DFT results

Q: What does GGA-PBEsol give for Ti2AlN (P63/mmc) (MAX-phase structure, in tension along [0001], other stresses relaxed) (remark: not checked against measurements)?
A: The engineering tensile strain at the peak stress is 20 %.

Task: estimate the GGA-PBEsol result for AlP (F-43m, cubic) (under uniaxial tension along [100], all other stress components relaxed) (remark: not checked against measurements; in r2SCAN an instability sets in before the peak).
Answer: engineering tensile strain at the peak stress 32.5 %

Task: estimate the GGA-PBEsol result for NiGe (Pnma) (MnP-type structure, axes b < a < c, in tension along [100], other stresses relaxed) (remark: not checked against measurements).
Answer: engineering tensile strain at the peak stress 25 %

Task: estimate the RPBE result for BAs (F-43m, cubic) (under uniaxial tension along [210], all other stress components relaxed) (remark: not checked against measurements).
Answer: engineering tensile strain at the peak stress 22.5 %

Task: estimate the GGA-PBEsol result for NbN (Fm-3m, cubic) (under uniaxial tension along [210], all other stress components relaxed) (remark: not checked against measurements; in r2SCAN the structure is unstable, or nearly so, even before it's strained; earlier instabilities weren't tested).
Answer: engineering tensile strain at the peak stress 6.6 %

Task: estimate the r²SCAN result for FeAl (Pm-3m, cubic) (under uniaxial tension along [100], all other stress components relaxed) (remark: not checked against measurements; a lower, probably false magnetic state was set aside; run without spin, though a magnetic state lies lower at the highest stress; in r2SCAN an instability sets in before the peak).
Answer: engineering tensile strain at the peak stress 17.5 %

Q: What does GGA-PBEsol give for ZrSi2 (Cmcm, orthorhombic) (C49-type, c < a < b, uniaxial tensile stress along [100], other stress components zero) (remark: not checked against measurements; in r2SCAN an instability sets in before the peak)?
A: The engineering tensile strain at the peak stress is 20 %.